formula, space group, theory, D_calc [g/cm3], formation energy ΔEcp relative to the most competing phases [meV atom⁻¹], cohesive energy [eV/atom]
Ba8Ta15TcO47F, P1, r2SCAN, 6.89, 30, 7.04
rhombohedral Mg16Ti15OsO48, R3, r2SCAN, 4.20, 32, 6.15